First-principles data

PBEsol run on (1 0 0)-oriented BiInNi2 surface (space group #31), 8.1 Å film finished: density of electronic states g(E) within roughly 0.2 eV on either side of the Fermi level = 0.661 states/eV per atom
PBE+D3(BJ) run on PtS8SnZr2 (space group #12), 2D sheet, 1 layer finished: cleavage energy = 0.41 J/m²
PET-OMat-S (machine-learned potential) run on hcp Ni (space group P63/mmc), (0001) surface, 6.1 Å film finished: surface energy γ = 1.97 J/m² [measured: Ni (Fm-3m): mean surface energy 2.385 J/m² (high temperature, printed temperature unit doubtful)]
PET-OMat-S (machine-learned potential) run on (0 0 1)-oriented Co2Ir surface (space group #15), 8.3 Å film finished: surface energy γ = 2.10 J/m²
HSE06@PBE run on K2MoO4 (space group #227), neutral interstitial oxygen, 28-atom cell finished: calculated largest Eg near the Fermi energy = 5.192 eV, calculated HOMO-LUMO gap = 5.192 eV
MACE-MPA-0 (machine-learned potential) run on ordered Mg0.125Zn0.875S (space group #156) finished: isotropic shear modulus μ (Hill approximation) = 28.87 GPa, Hill-averaged Young's modulus = 75.68 GPa, max. Γ phonon freq. (computed cell) = 331.6 cm-1, mixing enthalpy with respect to P63mc ZnS and P63mc MgS = 4.338 meV atom⁻¹, ν_VRH = 0.311, vL (polycrystal) = 5.320 km s⁻¹
PBE run on (10-10)-oriented BaCP2 surface (space group #166), 6.0 Å film (remark: doubtful: it includes the strain energy of another functional's geometry) finished: surface energy γ = 0.17 J/m²
r2SCAN run on (10-10)-oriented AlKMo2O8 surface (space group #164), 4.9 Å film finished: electron affinity χ = 5.95 eV